{"compound": "Rb2SrSe2O8", "space_group": "#166", "method": "mBEEF", "remark": "doubtful: it includes the strain energy of another functional's geometry", "heat of formation [eV atom⁻¹]": -1.8}
{"compound": "CrRh", "space_group": "#65", "method": "MACE-MPA-0 (machine-learned potential)", "remark": "without LO-TO splitting", "ω_max(Γ) [1/cm]": 251}